r²SCAN predicts that an O atom (bonded to 1 Ga and 2 Zn; 2.79 Å from the defect) at an O vacancy holding one H (charge +1; as H on metal; the missing O was bonded to 1 In and 2 Ga; nearest metals Ga at 1.8 Å, Ga at 1.8 Å, In at 2.2 Å, Zn at 3.4 Å and In at 3.4 Å) in low-density a-InGaZnO4 (ρ = 5.53 g/cm³) (remark: such values missed their lab check; a learned potential made the glass) has a ¹⁷O C_Q of 5.36 MHz and a quadrupole asymmetry parameter η of 0.56.